When hexagonal Ti4PbGe (P-6m2, hexagonal) is calculated with MACE-MPA-0 (machine-learned potential), the Ti2Ge–Ti2Pb mixing energy (P63/mmc endmembers as reference) is 44.28 meV/atom.